atomic H adlayer on Si-terminated tetragonal MoSi2(112) (1.24 nm² cell) was studied in r2SCAN+rVV10//rev-vdW-DF2 (remark: not checked against measurements; the surface itself rearranges), where its mean formation energy per adsorbate (14.5 per nm², against H2(g)) equals -0.22 eV, its mean formation energy per adsorbate (16.9 per nm², against H2(g)) equals -0.17 eV and its mean formation energy per adsorbate (19.4 per nm², against H2(g)) equals -0.14 eV.

CN/Cu(111) (0.9 nm² cell) was studied in r2SCAN+rVV10//rev-vdW-DF2 (remark: the surface itself rearranges; at best metastable in rev-vdW-DF2), where its mean formation energy per adsorbate (6.7 per nm², against CH4(g), NH3(g) and H2(g)) equals 3.02 eV.

an adlayer of atomic Ti on Si/Ti-terminated C54-TiSi2(131) (axes a < b < c) (1.11 nm² cell) was studied in r2SCAN+rVV10//rev-vdW-DF2 (remark: not checked against measurements; lies above a mixture of thinner and denser layers in rev-vdW-DF2; the program warned about an electronic state), where its mean formation energy per adsorbate (10.9 per nm², against Ti(s)) equals 0.12 eV and its mean formation energy per adsorbate (12.7 per nm², against Ti(s)) equals 0.10 eV.

Within optB88-vdW//rev-vdW-DF2, an adlayer of atomic C on Ru(0001) (1.02 nm² cell) is found to have a mean formation energy per adsorbate (1.0 per nm², against CH4(g) and H2(g)) of 1.15 eV, a mean formation energy per adsorbate (3.9 per nm², against CH4(g) and H2(g)) of 1.30 eV, a mean formation energy per adsorbate (5.9 per nm², against CH4(g) and H2(g)) of 1.52 eV, a mean formation energy per adsorbate (7.9 per nm², against CH4(g) and H2(g)) of 1.73 eV, a mean formation energy per adsorbate (9.8 per nm², against CH4(g) and H2(g)) of 1.97 eV and a mean formation energy per adsorbate (11.8 per nm², against CH4(g) and H2(g)) of 2.22 eV.

SiH3/W(110) (1.14 nm² cell) was studied in optB88-vdW//rev-vdW-DF2 (remark: lies above a mixture of thinner and denser layers in rev-vdW-DF2), where its mean formation energy per adsorbate (1.8 per nm², against SiH4(g) and H2(g)) equals -2.21 eV and its mean formation energy per adsorbate (2.6 per nm², against SiH4(g) and H2(g)) equals -2.20 eV.

Within RPBE//rev-vdW-DF2, an adlayer of Cp on N/Ti-terminated TiN(100) (1.07 nm² cell) (remark: not checked against measurements; a forced packing, past saturation) is found to have a mean formation energy per adsorbate (4.7 per nm², against CH4(g) and H2(g)) of 7.55 eV and a mean formation energy per adsorbate (5.6 per nm², against CH4(g) and H2(g)) of 8.03 eV.

an adlayer of atomic H on Si-terminated CoSi2(111) (1.12 nm² cell) was studied in rev-vdW-DF2 (remark: not checked against measurements), where its mean formation energy per adsorbate (0.9 per nm², against H2(g)) equals -0.36 eV, its mean formation energy per adsorbate (2.7 per nm², against H2(g)) equals -0.39 eV, its mean formation energy per adsorbate (5.4 per nm², against H2(g)) equals -0.33 eV, its mean formation energy per adsorbate (10.8 per nm², against H2(g)) equals -0.28 eV, its mean formation energy per adsorbate (13.5 per nm², against H2(g)) equals -0.28 eV and its mean formation energy per adsorbate (16.1 per nm², against H2(g)) equals -0.20 eV.

an EtCp overlayer on the (110) face of molybdenum (1.75 nm² cell) was studied in rev-vdW-DF2 (remark: not checked against measurements), where its mean formation energy per adsorbate (0.6 per nm², against CH4(g) and H2(g)) equals 4.44 eV, its mean formation energy per adsorbate (1.1 per nm², against CH4(g) and H2(g)) equals 4.44 eV, its mean formation energy per adsorbate (1.7 per nm², against CH4(g) and H2(g)) equals 4.49 eV, its mean formation energy per adsorbate (2.3 per nm², against CH4(g) and H2(g)) equals 4.57 eV, its mean formation energy per adsorbate (2.9 per nm², against CH4(g) and H2(g)) equals 4.74 eV and its mean formation energy per adsorbate (3.4 per nm², against CH4(g) and H2(g)) equals 5.15 eV.

Within r2SCAN+rVV10//rev-vdW-DF2, an adlayer of atomic I on Ni-terminated δ-Ni2Si(100) (axes b < a < c) (1.05 nm² cell) (remark: not checked against measurements) is found to have a mean formation energy per adsorbate (6.7 per nm², against I2(g)) of -1.68 eV and a mean formation energy per adsorbate (7.6 per nm², against I2(g)) of -1.59 eV.

Within r2SCAN+rVV10//rev-vdW-DF2, P-covered Co(0001) surface (atomic P adlayer) (0.85 nm² cell) (remark: not checked against measurements) is found to have a mean formation energy per adsorbate (1.2 per nm², against PH3(g) and H2(g)) of -1.22 eV.

an adlayer of NH2 on Pt(111) (1.29 nm² cell) was studied in rev-vdW-DF2, where its mean formation energy per adsorbate (0.8 per nm², against NH3(g) and H2(g)) equals -0.17 eV, its mean formation energy per adsorbate (3.1 per nm², against NH3(g) and H2(g)) equals -0.06 eV, its mean formation energy per adsorbate (4.7 per nm², against NH3(g) and H2(g)) equals 0.05 eV, its mean formation energy per adsorbate (6.2 per nm², against NH3(g) and H2(g)) equals 0.14 eV, its mean formation energy per adsorbate (9.3 per nm², against NH3(g) and H2(g)) equals 0.25 eV and its mean formation energy per adsorbate (10.9 per nm², against NH3(g) and H2(g)) equals 0.31 eV.

F-covered Ni(111) surface (atomic F adlayer) (0.85 nm² cell) was studied in RPBE//rev-vdW-DF2 (remark: not checked against measurements), where its mean formation energy per adsorbate (1.2 per nm², against F2(g)) equals -2.60 eV, its mean formation energy per adsorbate (4.7 per nm², against F2(g)) equals -2.59 eV, its mean formation energy per adsorbate (7.1 per nm², against F2(g)) equals -2.51 eV, its mean formation energy per adsorbate (9.4 per nm², against F2(g)) equals -2.43 eV, its mean formation energy per adsorbate (11.8 per nm², against F2(g)) equals -2.30 eV and its mean formation energy per adsorbate (14.2 per nm², against F2(g)) equals -2.19 eV.